- Pd3AuGa2 [Ibam]: DFT-r2SCAN field gradient Vzz (Ga) -6.15 ×10²¹ V/m², field gradient's asymmetry (Ga) 0.12, quadrupole coupling size (Ga) 25.4 MHz, highest NQR line (Ga) 12.7 MHz
- VRh2Zn [P4/mmm]: DFT-r2SCAN mean Bader charge (V) 1.23 e, mean Bader charge (Rh) -0.79 e, mean Bader charge (Zn) 0.34 e
- Ba2Zn2Ga2Cr7Sn2O22 [P-3m1]: r²SCAN+U plasma frequency 0.42 eV, rms Fermi velocity 0.50 ×10⁵ m/s, resistivity times mean free path 169 ×10⁻¹⁶ Ω m², lowest plasma frequency 0.13 eV, highest plasma frequency 0.51 eV, resistivity times mean free path along best axis 117 ×10⁻¹⁶ Ω m²
- ReGaSi [P4/nmm]: DFT-r2SCAN electrons per atom (filled shells, Re 5d) 6.3, band centre from the valence band top (filled shells, Re 5d) -3.06 eV, electrons per atom (filled shells, Ga 4s) 1.0, band centre from the valence band top (filled shells, Ga 4s) -7.15 eV, electrons per atom (filled shells, Ga 4p) 2.1, band centre from the valence band top (filled shells, Ga 4p) -4.84 eV